formula & system & method & remark & mean ICOHP in the starting surface of the copper–copper back bonds that remain intact, surface Cu subsequently bonded to 3 added H [eV] & final-state average ICOHP of the unbroken back bonds to Cu of surface Cu atoms having 3 added H neighbors [eV] \\
\hline
initially bare Cu(110), after adsorbing 16.7 H per nm² & 0.72 nm² cell & r²SCAN+rVV10 & a rebuilt layer, which a real surface needn't reach; from a provisional projection & -0.90 & -0.67 \\